compound; case; method; remark; E_vac − E_VBM [eV]
MoTe2; sheet, +4.5% uniaxial strain in its plane, at right angles to a shortest lattice vector; DFT (PBEsol); -; 4.96
GeSb2S4; sheet, +0.5% biaxial strain in its plane; DFT (PBEsol); doubtful; 5.08
ordered AlSe0.5S0.5; sheet, +1% biaxial strain in its plane; HSE06@PBE; doubtful; 6.54
ordered In0.5Ga0.5Se; sheet, +3% biaxial strain in its plane; BLYP; -; 5.53
GeSe; sheet; optB88-vdW; doubtful: it relaxed to a cell whose proportions differ from the given one's by over 8%; 5.07
WSeTe; sheet; HSE06 hybrid DFT; doubtful; 4.93
BiGaSe2Te; sheet; HSE06@PBE; doubtful; 5.87
WSSe; sheet, +0.75% biaxial strain in its plane; HSE06 hybrid DFT; doubtful; 6.15
ordered InSe0.5S0.5; sheet, +0.5% biaxial strain in its plane; optB88-vdW; doubtful; 6.18
BiSbTe3; sheet, -1% biaxial strain in its plane; PBEsol+D3(BJ); -; 4.89
ordered GeS0.5Se1.5; sheet, on the lattice of Hf2SSe3; DFT (PBE); -; 6.08
Sn3PbO4; sheet, +1.6% uniaxial strain in its plane, at right angles to a shortest lattice vector, other dimensions held; HSE06@PBE; doubtful; 6.03
CrSiTe3; sheet; DFT (PBEsol); -; 4.92
Hf2Ti2S4TeSe3; sheet, -0.75% uniaxial strain along a shortest lattice vector; revPBE; doubtful; 5.30
GeBi2Te4; sheet, +1.6% biaxial strain in its plane; DFT-LDA; doubtful; 5.59
Ge2PtS3Se3; sheet; DFT (PBE); doubtful; 5.51
AsI3; sheet; PBE+D3(BJ); -; 6.20
ordered Zn0.5Hg0.5Br2; sheet, +3.6% biaxial strain in its plane; PBE+D4; -; 6.97
Ga2Sb4Te9; sheet; r2SCAN meta-GGA; -; 4.96
Bi2SeTe2; sheet; DFT (PBE); -; 5.46
ordered W0.5Mo0.5Se2; sheet; optB88-vdW; -; 5.47
CaHI; sheet, on the lattice of CaHBr; PBE0@PBE; -; 7.00
InTe; sheet; RPBE; -; 5.33
B2PN; sheet; DFT (PBEsol); -; 4.85
PtS2; sheet, +2% biaxial strain in its plane; DFT (PBEsol); -; 6.31
ordered W0.5Mo0.5O3; sheet; MS2; doubtful; 8.30
ScSbTe3; sheet; RPBE; -; 5.06
CaI2; sheet; r2SCAN meta-GGA; -; 7.07
ZnSeO4; sheet; DFT (PBE); -; 7.94
ZrSnS4; sheet; DFT (PBEsol); -; 6.60
ordered Sn0.5Ge0.5S; sheet, on the lattice of SnGeSe2; r2SCAN meta-GGA; doubtful; 5.61
HfSeO; sheet, +1% biaxial strain in its plane; HSE06@PBE; doubtful; 3.98